With GGA-PBEsol, we obtain for substitutional niobium on the tungsten site (NbW) in a sheet of WSe₂ (14.3% Nb) (remark: doubtful) a net magnetic moment of the simulation cell (spin only) of 0.454 Bohr magnetons and a highest spin magnetic moment among all atomic sites of 0.100 Bohr magnetons.